DFT results

| crystal | space group | system | theory | remark | result |
|---|---|---|---|---|---|
| titanium disilicide | No. 70 | C54 cell with b < a < c, [110] tension with full relaxation of lateral and shear stresses | r2SCAN | - | length of the most stretched Si–Si bond at 12.5% tensile strain 3.132 Å; length of the most stretched Si–Si bond at 14% tensile strain 3.199 Å; length of the most stretched Si–Si bond at 14.6% tensile strain 3.236 Å; length of the most stretched Si–Si bond at 15% tensile strain 3.270 Å; length of the most stretched Si–Si bond at 15.3% tensile strain 3.283 Å; length of the most stretched Si–Si bond at 15.6% tensile strain 3.344 Å |
| Si(110), with one H on each top Si atom | - | etch step (*Si)(*SiH)2SiCl + HCl(g) → (*Si)(*SiH)SiCl2 + *SiH2 (HCl breaking the Si-Si chain bond), 1.25 nm² cell | transition-state theory on rev-vdW-DF2//r2SCAN+rVV10 | r2SCAN+rVV10 missed its lab check on barriers | log10 of the reaction rate per free site in s⁻¹ from the gas phase at 1 Torr and 25 °C -25.7; log10 of the reaction rate per free site in s⁻¹ from the gas phase at 1 Torr and 250 °C -13.4; log10 of the reaction rate per free site in s⁻¹ from the gas phase at 1 Torr and 600 °C -6.7; log10(k/s⁻¹) for barrier crossing from the adsorbed state at 25 °C -19.6; log10(k/s⁻¹) for barrier crossing from the adsorbed state at 250 °C -6.1 |
| gas-phase dissociative ionization e⁻ + SiMe3(NH2) → SiMe2(NH2) + CH3⁺ + 2 e⁻ | - | - | r2SCAN-D4//ωB97X-D3(BJ) | not checked against measurements | reaction threshold energy from thermochemistry at 0 K 13.71 eV |
| the gas-phase reaction Sc(OtBu)3 + H2O → Sc(OH)(OtBu)2 + tBuOH | - | - | ωB97M(2)//PBE0-D3(BJ) | not checked against measurements | ΔH(298 K) of reaction 12.0 kJ mol⁻¹ |
| amorphous phase of In-Ga-Zn-O with 1:1:4 cation stoichiometry | - | O atom (bonded to 4 Zn; 3.03 Å from the defect) at interstitial H (charge -1; as H on metal; nearest metals Zn at 1.7 Å, Zn at 1.7 Å, In at 2.8 Å, Ga at 3.0 Å and Zn at 3.4 Å) | HSE06 on r2SCAN geometries | such values missed their lab check; a learned potential made the glass; usually not the lowest form at this charge | ¹⁷O quadrupole coupling constant (C_Q) 3.78 MHz |
| gas-phase reaction Ir(EtCp)(cod) + NH3 → Ir(NH2)(cod) + EtCpH | - | cod: 1,5-cyclooctadiene | CCSD(T)//PBE0-D3(BJ) | not checked against measurements; a species has a lower, rearranged form | ΔH(298 K) of reaction 233.4 kJ mol⁻¹ |
| aluminium nitride | - | Mg interstitial migration, path: the lowest for long-range travel within one plane, charge +2 | HSE06 | a rival form or path lies close; not checked against measurements | migration volume (positive if pressure raises the barrier) 1.3 Å3; ∂E$_m$/∂ε$_{biax}$ in the (001) plane, tensile strain positive -36 meV/%; smallest signed change in migration barrier per unit tensile strain over all orientations, uniaxial stress along [100] -48 meV/%; highest change in migration barrier per unit tensile strain over all orientations, uniaxial stress along [100] 18 meV/% |
| aqueous [Au(C3H4N2)(H2O)3]³⁺ | - | square planar, singlet, ligand bound by 1 ring N, protonated at ring N; ligand, in any protonation state: pyrazole | ωB97M-V/SMD//B3LYP-D4 with no outer waters | - | HOMO energy -10.651 eV; ε$_{LUMO}$ (orbital may be diffuse) -2.882 eV; gas-to-solution transfer energy (continuum solvent model) -1933.4 kJ mol⁻¹; total dipole moment (COM origin) 7.65 D |